Co6MoW (space group P-6m2, #187) (at a pressure of 2.5 GPa) was studied in DFT (PBEsol), where its net moment equals 0.18 μB/atom.